Simulation summary

formula	system	functional	remark	binding energy (positive if bound) relative to a free Cl atom (charge -1 before and after) [eV]	binding energy (positive if bound) relative to a free Cl atom (Fermi level at the CBM of Al0.25Ga0.75N) [eV]
an N dangling bond (backed by three Ga) with added Cl near the interface of Si3N4 on the polar faces of Al0.25Ga0.75N	1.0 Å into the Al0.25Ga0.75N from interface 2, the N face, (000-1), of Al0.25Ga0.75N against Si3N4	DFT-HSE06	one site in one model; the site was built around H, so may be tight; a lower structure may be missing; the passivant doesn't stay bonded at the defect; the defect moves or rebonds away from this site; not checked against measurements	-0.37	1.62